- Al2CoRu2(001) surface in I4/mmm, no. 139, 7.0 Å film: GGA-PBEsol (remark: doubtful) magnetocrystalline anisotropy (positive for an easy axis) 0.089 meV/atom, magnetocrystalline anisotropy per area of the film (positive for an easy axis) 0.762 mJ/m²
- Mn2SSe2 in R-3m, no. 166, nanosheet, 2 layers: rVV10 (remark: doubtful) magnetocrystalline anisotropy (positive for an easy axis) -0.057 meV/atom, magnetocrystalline anisotropy per area of the film (positive for an easy axis) -0.823 mJ/m²